How well do first-principles methods describe Na2S2O6·2H2O (Pnma)?

### Formation energy
| source | value | notes |
|---|---|---|
| measured | -542.5 kcal/mol for Na2S2O6(H2O)2, or -1.47 eV/atom | formation enthalpy, 298 K |
| DFT-r2SCAN | -1.465 eV/atom | calculated |

### Density
| source | value | notes |
|---|---|---|
| measured | 2.19 g/cm³ | - |
| measured | 2.189 g/cm³ | - |
| DFT-r2SCAN | 2.22 g/cm³ | calculated |